DFT results

Crystal & Theory & Remark & Energy of substitutional Ru relative to the lowest-energy Ru configuration there [eV] & E(Ru_Ir + V_Ir pair) − E(most stable Ru state there) [eV] \\
\hline
boundary diffusion of Ru in fcc Ir along the Σ11 (113)[1$\bar{1}$0] symmetric tilt boundary & r²SCAN & this method missed its lab check & 0.00 & 1.44 \\